Formula, Symmetry, Case, Functional, Most positive stable charge [e], Lowest stable charge state [e]
ordered In0.125Al0.875N, No. 8, "arsenic replacing aluminum, ordered compound, not a random alloy, Wyckoff site 2a, 4 × N at d_avg = 1.91 Å", hybrid DFT (HSE06), 2, -2